With GLLB-SC, we obtain for CaZnSiGeN4 (I-4) (+1% biaxial strain in the (001) plane) a calculated E_gap of 3.74 eV.
Calculations on Al₂Zn₃Se₆ (R3) with PBEsol0 yield a calculated E_gap of 3.34 eV.